First-principles data

PdSiZr [Pnma], Ta_Zr center, on 1 of 8 sublattice sites
functional: hybrid DFT (HSE06)
computed E_LUMO − E_HOMO: 0.000 eV

Au2In3Sb [P-4m2], Pb_In center (site 3 of 3), 16.7% Pb doping
functional: DFT (r2SCAN)
a-axis lattice constant: 4.734 angstrom
c-axis lattice parameter: 6.724 angstrom
mean dopant-site bond length (CN = 4): 2.965 angstrom
ΔV/V (per-atom volumes): 2.610 %